Calculated properties

## AlGa₂In₂Sb₅ (No. 160)
DFT (PBE) results
lattice constant a: 4.519 Å
lattice constant c: 55.34 Å
density: 5.114 g/cm³
mean distance to the nearest neighbour: 2.738 Å
shortest distance from Ga to its first shell of neighbours: 2.690 Å
longest distance from Ga to its first shell of neighbours: 2.741 Å

## ZrYS₂ (No. 166), under 6 GPa pressure
CHGNet 0.3.0 (machine-learned potential) results
volume: 18.4 Å³/atom